Computed values

Si(100)-(2×1) slab with one OH at the same end of every dimer in a row and one H at the opposite end, Cl atom (bonded to Hf; one of 4 alike) of intact adsorbed HfCl4, θ = 0.85 nm⁻² by PBEsol ΔSCF on r²SCAN+rVV10 geometries (remark: not checked against measurements) → core-level Cl 2p3/2 binding-energy shift (relative to Cl bonded to Hf in gaseous HfCl4) -3.16 eV
α-cristobalite SiO2(101) slab terminated by 2.4 Me3SiO and 2.4 OH groups per nm² of surface, Cl atom (in BCl2; bonded to B; one of 2 alike) of reacted BCl3 (split into CH3BCl2 (with CH3 from the slab, with no bond to the surface) and Cl (on Si)), θ = 0.61 nm⁻² by HSE06 ΔSCF on r²SCAN+rVV10 geometries (remark: not checked against measurements; one of several forms of this termination; other products may be lower) → core-level Cl 2p3/2 binding-energy shift (relative to Cl bonded to B in gaseous BCl3) -1.81 eV
hydroxylated monoclinic HfO2(-111), with 2.3 terminal OH and 2.3 bridging OH per nm², Cl atom (in Cl3Zr; bonded to Zr, and to Hf of the surface; one of 2 alike) of reacted ZrCl4 (split into Cl3Zr (on Hf and O) and Cl (on Hf)), coverage 0.76 per nm² by PBEsol ΔSCF on r²SCAN+rVV10 geometries (remark: not checked against measurements; other products may be lower) → core-level Cl 2p3/2 binding-energy shift (relative to Cl bonded to Zr in gaseous ZrCl4) -2.22 eV
α-Al2O3 (0001) (hydroxylated, bridging OH: 15.3 nm⁻²), Cl atom (no bond to the surface; accepting 3 H bonds from O) of reacted HCl (split into Cl (with no bond to the surface) and H (on O)), θ = 0.73 nm⁻² by PBEsol ΔSCF on r²SCAN+rVV10 geometries (remark: not checked against measurements; other products may be lower) → core-level Cl 2p3/2 binding-energy shift (relative to Cl bonded to H in gaseous HCl) -5.44 eV
(2×1)-reconstructed Si0.5Ge0.5(100) with each dimer atom capped by a single H, Cl atom (bonded to Si of the surface) of reacted Cl2 (split into Cl (on Ge) and Cl (on Si)), θ = 0.82 nm⁻² by r²SCAN ΔSCF on r²SCAN+rVV10 geometries (remark: not checked against measurements; one random arrangement of the alloy; other products may be lower) → core-level Cl 2p3/2 binding-energy shift (relative to Cl bonded to Cl in gaseous Cl2) -4.09 eV, initial-state part of the Cl 2p3/2 shift (relative to Cl bonded to Cl in gaseous Cl2) -1.62 eV, final-state (screening) part of the Cl 2p3/2 shift (relative to Cl bonded to Cl in gaseous Cl2) -2.47 eV
hydroxylated MgO(111), with 13.1 bridging OH per nm², Cl atom (bonded to Ti; accepting an H bond from O; one of 4 alike) of intact adsorbed TiCl4, coverage 1.09 per nm² by r²SCAN ΔSCF on r²SCAN+rVV10 geometries (remark: not checked against measurements; a bond of the surface opens) → core-level Cl 2p3/2 binding-energy shift (relative to Cl bonded to Ti in gaseous TiCl4) -5.02 eV, initial-state part of the Cl 2p3/2 shift (relative to Cl bonded to Ti in gaseous TiCl4) -4.16 eV, final-state (screening) part of the Cl 2p3/2 shift (relative to Cl bonded to Ti in gaseous TiCl4) -0.86 eV
O-covered Mo(110) (0.50 ML, threefold sites, 2×1), Cl atom (bonded to Mo; Cl-Mo 2.23 Å; one of 2 alike) of intact adsorbed MoCl5, θ = 0.89 nm⁻² by RPBE ΔSCF on r²SCAN+rVV10 geometries (remark: not checked against measurements; partly dissociated, with a bond stretched by over 18%; at best metastable, as a reacted form is lower) → core-level Cl 2p3/2 binding-energy shift (relative to Cl bonded to H in gaseous HCl, after adding the adsorbate-free surface's work function) -4.15 eV
bare NiSi(010), in the setting Pnma, whose b is the shortest axis, Cl atom (bonded to Si of the surface) of adsorbed atomic Cl, coverage 0.89 per nm² by RPBE ΔSCF on r²SCAN+rVV10 geometries (remark: not checked against measurements; the thin slab distorts; the surface is metastable, as it has a lower form) → core-level Cl 2p3/2 binding-energy shift (relative to Cl bonded to H in gaseous HCl, after adding the adsorbate-free surface's work function) -4.18 eV
O-covered Ir(111) (0.25 ML, fcc sites, 2×2), Cl atom (bonded to Ti, and to Ir of the surface; one of 2 alike) of intact adsorbed TiCl4, θ = 0.98 nm⁻² by RPBE ΔSCF on r²SCAN+rVV10 geometries (remark: not checked against measurements) → core-level Cl 2p3/2 binding-energy shift (relative to Cl bonded to Ti in gaseous TiCl4, after adding the adsorbate-free surface's work function) -2.30 eV
(0001) face of beta-Si3N4 bearing 6.0 NH2 and 6.0 NH species per square nanometre, Cl atom (in Cl4H2NSi2; bonded to Si; Cl-Si 2.05 Å; one of 3 alike) of the adsorbed product of the step N-Si(SiCl3)Cl2* + NH3 → N-Si(SiCl3)Cl(NH2)* + HCl (earlier: Si2Cl6 binds at N-H and loses Cl as HCl; SiCl3 = trichlorosilyl), θ = 0.67 nm⁻² by HSE06 ΔSCF on r²SCAN+rVV10 geometries (remark: not checked against measurements; the product may have lower forms) → core-level Cl 2p3/2 binding-energy shift (relative to Cl bonded to Si in gaseous Si2Cl6) -2.15 eV
Ru(0001) with a quarter monolayer of atomic oxygen adsorbed at hcp hollows in a (2×2) arrangement, Cl atom (in Cl2Ge; bonded to Ge, and to Ru of the surface) of reacted GeCl4 (split into Cl2Ge (on O and Ru) and 2 × Cl (on Ru)), θ = 0.99 nm⁻² by RPBE ΔSCF on r²SCAN+rVV10 geometries (remark: not checked against measurements; other products may be lower) → core-level Cl 2p3/2 binding-energy shift (relative to Cl bonded to Ge in gaseous GeCl4, after adding the adsorbate-free surface's work function) -3.16 eV
amorphous InGaZnO4 with 6.9 OH groups/nm², Cl atom (bonded to Ta, and to In of the surface) of intact adsorbed TaCl5, θ = 0.86 nm⁻² by r²SCAN ΔSCF on r²SCAN+rVV10 geometries (remark: not checked against measurements; one small patch, and a learned potential made the glass; the surface is metastable, as it has a lower form; at best metastable, as a reacted form is lower; a bond of the surface opens) → core-level Cl 2p3/2 binding-energy shift (relative to Cl bonded to Ta in gaseous TaCl5, 2.27 Å from its heavy neighbour) -2.55 eV, initial-state part of the Cl 2p3/2 shift (relative to Cl bonded to Ta in gaseous TaCl5, 2.27 Å from its heavy neighbour) -1.52 eV, final-state (screening) part of the Cl 2p3/2 shift (relative to Cl bonded to Ta in gaseous TaCl5, 2.27 Å from its heavy neighbour) -1.03 eV